{"compound": "rhombohedral chromium indium fluoride (CrInF6)", "space_group": "R-3", "method": "DFT (PBEsol)", "remark": "without LO-TO splitting", "ω_max(Γ) [1/cm]": 602}
{"compound": "Ni12AlBi3", "space_group": "P4/mmm", "method": "DFT (PBEsol)", "remark": "without LO-TO splitting", "ω_max(Γ) [1/cm]": 340}
{"compound": "orthorhombic Ag2BiAsSe4", "space_group": "Imma", "method": "SevenNet-l3i5 (machine-learned potential)", "remark": "without LO-TO splitting", "ω_max(Γ) [1/cm]": 179}
{"compound": "rhombohedral Sc-Fe-Co compound Sc2FeCo3", "space_group": "R-3m", "method": "DFT (LDA)", "remark": "doubtful; without LO-TO splitting", "ω_max(Γ) [1/cm]": 347}
{"compound": "IBrCl2", "space_group": "P-1", "method": "vdW-DF-C09", "remark": "without LO-TO splitting", "ω_max(Γ) [1/cm]": 289}
{"compound": "rhombohedral calcium scandium bismuth oxide (Ca2ScBiO6)", "space_group": "R-3", "method": "MACE-MPA-0 (machine-learned potential)", "remark": "without LO-TO splitting", "ω_max(Γ) [1/cm]": 662}
{"compound": "monoclinic yttrium lutetium titanium oxide (YLuTi2O7)", "space_group": "C2", "method": "MACE-MPA-0 (machine-learned potential)", "remark": "without LO-TO splitting", "ω_max(Γ) [1/cm]": 770}
{"compound": "triclinic Mg3ZnAl2P2N8", "space_group": "P1", "method": "PET-OMat-S (machine-learned potential)", "remark": "without LO-TO splitting", "ω_max(Γ) [1/cm]": 916}
{"compound": "tetragonal Ti-W-Co-Al compound Ti3WCoAl5", "space_group": "P4mm", "method": "EAM (force field)", "remark": "doubtful: it relaxed to a cell whose proportions differ from the given one's by over 8%; without LO-TO splitting", "ω_max(Γ) [1/cm]": 291}
{"compound": "rhombohedral GeSnSTe", "space_group": "R3m", "method": "SevenNet-l3i5 (machine-learned potential)", "remark": "without LO-TO splitting", "ω_max(Γ) [1/cm]": 235}
{"compound": "trigonal TlPtPO6", "space_group": "P312", "method": "MACE-MPA-0 (machine-learned potential)", "remark": "without LO-TO splitting", "ω_max(Γ) [1/cm]": 647}
{"compound": "monoclinic iridium tin selenide (IrSnSe4)", "space_group": "P2/m", "method": "HSE06+D3(BJ)", "remark": "without LO-TO splitting", "ω_max(Γ) [1/cm]": 244}
{"compound": "TiTaPt2AlCu3", "space_group": "Pmm2", "method": "MACE-MPA-0 (machine-learned potential)", "remark": "without LO-TO splitting", "ω_max(Γ) [1/cm]": 313}
{"compound": "tetragonal SrCuOF", "space_group": "P4/nmm", "method": "r²SCAN+D3(BJ)", "remark": "without LO-TO splitting", "ω_max(Γ) [1/cm]": 415}
{"compound": "rhombohedral scandium gold telluride (ScAuTe2)", "space_group": "R-3m", "method": "HISS", "remark": "without LO-TO splitting", "ω_max(Γ) [1/cm]": 219}
{"compound": "cubic Hf-Pb compound Hf3Pb", "space_group": "Pm-3n", "method": "PET-OMat-S (machine-learned potential)", "remark": "without LO-TO splitting", "ω_max(Γ) [1/cm]": 198}
{"compound": "hexagonal potassium niobium vanadium sulfide (K2NbVS4)", "space_group": "P-6m2", "method": "DFT (LDA)", "remark": "without LO-TO splitting", "ω_max(Γ) [1/cm]": 446}
{"compound": "hexagonal barium lithium silicide (BaLiSi)", "space_group": "P63/mmc", "method": "DFT (r2SCAN)", "remark": "doubtful: it relaxed to a cell whose proportions differ from the given one's by over 8%; without LO-TO splitting", "ω_max(Γ) [1/cm]": 302}
{"compound": "In3GaSe3S", "space_group": "R3m", "method": "SevenNet-l3i5+D3(BJ) (machine-learned potential)", "remark": "without LO-TO splitting", "ω_max(Γ) [1/cm]": 269}
{"compound": "monoclinic KMgPO4", "space_group": "P21/c", "method": "DFT (r2SCAN)", "remark": "without LO-TO splitting", "ω_max(Γ) [1/cm]": 1148}
{"compound": "tetragonal Cs-Rb-Mg-Bi compound CsRbMg2Bi2", "space_group": "P4mm", "method": "DFT (PBEsol)", "remark": "without LO-TO splitting", "ω_max(Γ) [1/cm]": 239}
{"compound": "rhombohedral SrMg2As2O8", "space_group": "R-3", "method": "SevenNet-0 (machine-learned potential)", "remark": "without LO-TO splitting", "ω_max(Γ) [1/cm]": 869}
{"compound": "orthorhombic Ba-Sn compound BaSn6", "space_group": "Cmcm", "method": "PET-OMAD-S (machine-learned potential)", "remark": "without LO-TO splitting", "ω_max(Γ) [1/cm]": 168}
{"compound": "cubic Pb3GeO", "space_group": "Pm-3m", "method": "DFT (PBEsol)", "remark": "without LO-TO splitting", "ω_max(Γ) [1/cm]": 138}